Simulation summary

GeAs2Se4 [R-3m]
functional: HSE06+D3
magnetization M: 0.0 Bohr magnetons per atom

ZnRuTm [Imma], (110) face
functional: r2SCAN
electron work function: 3.5 eV

RuSn11O24 [Pmmm]
functional: r2SCAN
G-modulus: 100 GPa
tensile modulus: 258 GPa

FeMo4B3 [I4/mcm], (310) face
functional: r2SCAN
electron work function: 4.4 eV